Simulation summary

hexagonal pentatitanium trisilicide (0001) surface in P6$_3$/mcm by BEEF-vdW, on RPBE's structures → adsorption energy ΔE_O calculated with the BEEF-vdW functional -3.11 eV